{"compound": "Al3Os2", "space_group": "I4/mmm", "method": "PBEsol + non-self-consistent spin-orbit coupling on rescaled r²SCAN geometries", "remark": "not checked against measurements", "bulk ballistic G/A along [110] (T = 300 K) [×10¹⁵ S/m²]": 0.554}